Computed values

compound; symmetry; theory; result
IrRuLaB2; I-4m2; PET-OMat-S (machine-learned potential); "Hill-averaged shear modulus GH 72.26 GPa; Young's modulus (Voigt–Reuss–Hill average) 181.9 GPa; stiffness matrix element C11 296.1 GPa; stiffness matrix element C12 104.0 GPa; stiffness matrix element C13 45.23 GPa; stiffness matrix element C33 193.2 GPa"
SrBaH3Cl; C2/m; PET-OMat-S (machine-learned potential); "Hill-averaged shear modulus GH 16.52 GPa; Young's modulus (Voigt–Reuss–Hill average) 42.44 GPa; νH 0.285; polycrystalline P-wave velocity 3.798 km/s; vt (polycrystal) 2.084 km/s; Debye temperature from elastic constants 258.4 K"
Zn2Ca2SiAs; P-6m2; PET-OMAD-S (machine-learned potential); "Hill-averaged shear modulus GH 35.16 GPa; Young's modulus (Voigt–Reuss–Hill average) 86.77 GPa; stiffness matrix element C11 130.2 GPa; stiffness matrix element C12 42.45 GPa; stiffness matrix element C13 29.79 GPa; stiffness matrix element C33 61.80 GPa"
B4P2AsSb; Pmm2; PET-OMAD-S (machine-learned potential); "Hill-averaged shear modulus GH 102.3 GPa; Young's modulus (Voigt–Reuss–Hill average) 245.6 GPa; νH 0.200; HV (empirical estimate) 15.45 GPa; polycrystalline P-wave velocity 7.653 km/s; vt (polycrystal) 4.685 km/s"
CuPd2Pt3; P-3m1; EAM (force field); "Hill-averaged shear modulus GH 61.94 GPa; Young's modulus (Voigt–Reuss–Hill average) 171.2 GPa; stiffness matrix element C11 362.7 GPa; stiffness matrix element C12 212.5 GPa; stiffness matrix element C13 181.2 GPa; stiffness matrix element C33 310.8 GPa"
SnCo2Si2; P-3m1; PET-OMAD-S (machine-learned potential); "Hill-averaged shear modulus GH 52.67 GPa; Young's modulus (Voigt–Reuss–Hill average) 142.0 GPa; stiffness matrix element C11 198.7 GPa; stiffness matrix element C12 119.2 GPa; stiffness matrix element C13 111.4 GPa; stiffness matrix element C33 352.8 GPa"
Nb4Hf; C2/m; PET-OMat-S (machine-learned potential); "Hill-averaged shear modulus GH 21.78 GPa; Young's modulus (Voigt–Reuss–Hill average) 62.22 GPa; νH 0.428; polycrystalline P-wave velocity 4.254 km/s; vt (polycrystal) 1.505 km/s; Debye temperature from elastic constants 190.8 K"
ordered LiIn0.5Al0.5Se2; I-4; MACE-MPA-0 (machine-learned potential); "Hill-averaged shear modulus GH 17.32 GPa; Young's modulus (Voigt–Reuss–Hill average) 44.12 GPa; stiffness matrix element C11 44.71 GPa; stiffness matrix element C12 20.63 GPa; stiffness matrix element C13 28.39 GPa; stiffness matrix element C33 52.72 GPa"
ZnRbSbCl6; P312; GGA-PBEsol; "Hill-averaged shear modulus GH 5.74 GPa; Young's modulus (Voigt–Reuss–Hill average) 15.41 GPa; stiffness matrix element C11 31.59 GPa; stiffness matrix element C12 19.24 GPa; stiffness matrix element C13 11.43 GPa"
BaSiF6; Fm-3m; vdW-DF-cx; "Hill-averaged shear modulus GH 16.40 GPa; Young's modulus (Voigt–Reuss–Hill average) 44.40 GPa; stiffness matrix element C11 129.4 GPa; stiffness matrix element C12 10.99 GPa; stiffness matrix element C44 4.17 GPa"
IrLiTl2Cl6; I4/m; r²SCAN; "Hill-averaged shear modulus GH 8.80 GPa; Young's modulus (Voigt–Reuss–Hill average) 24.06 GPa; stiffness matrix element C11 50.94 GPa; stiffness matrix element C12 17.35 GPa; stiffness matrix element C13 26.45 GPa"
Ag2CdSnSSe3; Cm; GGA-PBEsol; "Hill-averaged shear modulus GH 14.03 GPa; Young's modulus (Voigt–Reuss–Hill average) 38.81 GPa; νH 0.383; polycrystalline P-wave velocity 3.611 km/s; vt (polycrystal) 1.575 km/s; Debye temperature from elastic constants 178.2 K"
InCd2CuS4; I-42m; GGA-PBEsol; "Hill-averaged shear modulus GH 21.64 GPa; Young's modulus (Voigt–Reuss–Hill average) 58.70 GPa; stiffness matrix element C11 83.19 GPa; stiffness matrix element C12 59.35 GPa; stiffness matrix element C13 60.24 GPa"
ZnPd4La; Cmmm; PET-OMat-S (machine-learned potential); "Hill-averaged shear modulus GH 42.48 GPa; Young's modulus (Voigt–Reuss–Hill average) 113.5 GPa; νH 0.336; polycrystalline P-wave velocity 4.275 km/s; vt (polycrystal) 2.125 km/s; Debye temperature from elastic constants 268.3 K"
Ta2VGeSi5; C2; PET-OMat-S (machine-learned potential); "Hill-averaged shear modulus GH 123.4 GPa; Young's modulus (Voigt–Reuss–Hill average) 299.2 GPa; νH 0.212; polycrystalline P-wave velocity 6.492 km/s; vt (polycrystal) 3.925 km/s; Debye temperature from elastic constants 530.8 K"
NbTa4HfC6; P3m1; PET-MAD-S 1.6 (machine-learned potential); "Hill-averaged shear modulus GH 149.9 GPa; Young's modulus (Voigt–Reuss–Hill average) 375.6 GPa; stiffness matrix element C11 448.9 GPa; stiffness matrix element C12 136.2 GPa; stiffness matrix element C13 182.9 GPa; stiffness matrix element C33 380.1 GPa"
ordered Zr2BSn0.5Ge0.5; P-6m2; PET-MAD-S 1.6 (machine-learned potential); "Hill-averaged shear modulus GH 68.22 GPa; Young's modulus (Voigt–Reuss–Hill average) 167.7 GPa; stiffness matrix element C11 179.7 GPa; stiffness matrix element C12 57.55 GPa; stiffness matrix element C13 66.62 GPa; stiffness matrix element C33 189.9 GPa"
RbCsSe; F-43m; GGA-PBEsol; "Hill-averaged shear modulus GH 5.73 GPa; Young's modulus (Voigt–Reuss–Hill average) 15.19 GPa; stiffness matrix element C11 24.63 GPa; stiffness matrix element C12 9.39 GPa; stiffness matrix element C44 4.73 GPa"
InFeAg2O4; C2/m; MACE-MPA-0 (machine-learned potential); "Hill-averaged shear modulus GH 36.84 GPa; Young's modulus (Voigt–Reuss–Hill average) 99.88 GPa; max. Γ phonon freq. (computed cell) 567.8 cm⁻¹; νH 0.356; polycrystalline P-wave velocity 4.990 km/s; vt (polycrystal) 2.362 km/s"
PbAg2BeTe3Se; P1; PET-OMAD-S (machine-learned potential); "Hill-averaged shear modulus GH 12.40 GPa; Young's modulus (Voigt–Reuss–Hill average) 34.08 GPa; νH 0.374; polycrystalline P-wave velocity 3.090 km/s; vt (polycrystal) 1.385 km/s; Debye temperature from elastic constants 151.9 K"
BiCdBaBr; R-3m; GGA-PBEsol; "Hill-averaged shear modulus GH 10.77 GPa; Young's modulus (Voigt–Reuss–Hill average) 29.00 GPa; stiffness matrix element C11 52.85 GPa; stiffness matrix element C12 26.90 GPa; stiffness matrix element C13 21.94 GPa; stiffness matrix element C33 39.69 GPa"
In3Hg2CdSb3O3; Cm; MACE-MPA-0 (machine-learned potential); "Hill-averaged shear modulus GH 9.37 GPa; Young's modulus (Voigt–Reuss–Hill average) 24.76 GPa; νH 0.322; polycrystalline P-wave velocity 2.470 km/s; vt (polycrystal) 1.267 km/s; Debye temperature from elastic constants 135.7 K"
BaGa4Al3; P4/mmm; PET-OMat-S (machine-learned potential); "Hill-averaged shear modulus GH 24.60 GPa; Young's modulus (Voigt–Reuss–Hill average) 63.63 GPa; stiffness matrix element C11 74.21 GPa; stiffness matrix element C12 46.65 GPa; stiffness matrix element C13 30.00 GPa; stiffness matrix element C33 101.0 GPa"
ZrYP2; R-3m; PET-OMAD-S (machine-learned potential); "Hill-averaged shear modulus GH 66.63 GPa; Young's modulus (Voigt–Reuss–Hill average) 167.8 GPa; stiffness matrix element C11 197.1 GPa; stiffness matrix element C12 60.66 GPa; stiffness matrix element C13 87.23 GPa; stiffness matrix element C33 180.1 GPa"